Simulation summary

Na(110)–MgO(001) (rock salt structure) interface
functional: r²SCAN+rVV10
remark: this method failed a lab check: a work of adhesion's change between two substrates
reversible work per unit area to separate the interface into two free surfaces: 0.280 J m-2
W_adh (upper limit 2 × metal surface energy): 0.282 J m-2
wetting angle: 85.8 deg

TaBO4(110) [I4_1/amd] on SrTiN2(001) [P4/nmm]
functional: r²SCAN+rVV10 with HSE06 band edges
valence band lineup (film measured from the substrate): -4.26 eV
conduction band lineup (film measured from the substrate): -0.882 eV

TbN(100) [Fm-3m] on ZrO2(110) [Fm-3m]
functional: r²SCAN+rVV10 with HSE06 band edges
remark: 4f levels left out
valence band lineup (film measured from the substrate): 2.25 eV
conduction band lineup (film measured from the substrate): -2.01 eV

GaN–Al0.7Sn0.3ON0.43 interface
functional: r²SCAN with hybrid band edges
remark: a learned potential made the glass
VBO (barrier for holes): 0.345 eV

Sr4As2O(001) [I4/mmm] on WSe2(0001) [P6_3/mmc]
functional: r²SCAN+rVV10 with HSE06 band edges
valence band lineup (film measured from the substrate): 0.821 eV
conduction band lineup (film measured from the substrate): 1.15 eV

GaP(110) [F-43m] grown on GeTe(100) [Fm-3m]
functional: r²SCAN+rVV10
work per unit area to separate the interface into two free surfaces: 0.565 J m-2
shortest film–substrate distance: 2.43 Å
interface dipole Δ: 0.291 eV

Li2S(110) [Fm-3m] grown on GaAs(110) [F-43m]
functional: r²SCAN+rVV10
work per unit area to separate the interface into two free surfaces: 1.12 J m-2
shortest film–substrate distance: 2.46 Å
interface dipole Δ: -1.35 eV

Ta4AlC3(0001) [P6_3/mmc] grown on PtSn(10-10) [P6_3/mmc]
functional: r²SCAN+rVV10
work per unit area to separate the interface into two free surfaces: 2.97 J m-2
shortest film–substrate distance: 2.67 Å
contact potential difference Φ(film) − Φ(substrate): 0.379 eV